First-principles data

formula, symmetry, case, functional, result
Zn3InAlS6, No. 160, -, HSE06+D3(BJ), theoretical energy band gap 0.86 eV
BeHg4Se5, No. 82, -1% biaxial strain in the (001) plane, r2SCAN meta-GGA, frequency of the lowest Γ-point optical mode (negative values denote imaginary frequencies) 23.19 1/cm
Y2Se2Te, No. 164, on the lattice of Y2S2Te, TASK, theoretical E_g^dir 2.422 eV
Tl2ZnGeS4, No. 121, -, DFT-LDA, theoretical energy band gap 0.59 eV
WMoS4, P-6m2, +4.5% biaxial strain in the (0001) plane, rev-vdW-DF2, "energy relative to the unstrained structure 58.41 meV/atom; average in-plane normal stress (+ tensile, − compressive) 10.79 GPa"
MgAgNiAl, F-43m, -, DFT (PBEsol), D(E) averaged from about 0.2 eV below to about 0.2 eV above E_F 0.367 states/eV per atom; avg. Fermi velocity v_F 8.749 10⁵ m/s; VRH shear modulus G 41.80 GPa; E_Hill 111.5 GPa; elastic stiffness constant C11 140.6 GPa; elastic stiffness constant C12 97.62 GPa
MgCd2Be2Te5, No. 119, -, DFT (PBEsol), theoretical energy band gap 1.55 eV
W2Ru3PtNi2, No. 69, -, r2SCAN meta-GGA, "D(E) averaged from about 0.4 eV below to about 0.4 eV above E_F 0.743 states/eV per atom; highest Γ-point phonon frequency of the simulation cell 241.4 1/cm; energy of mixing ΔE_mix (reference states: WRu2Ni and WPt2Ni, both in space group P4/mmm) -22.54 meV/atom"